When Al$_3$InAsSb$_3$ (Cm) is calculated with PBEsol (remark: without LO-TO splitting), the maximum zone-center phonon frequency (no LO-TO splitting) is 344 1/cm.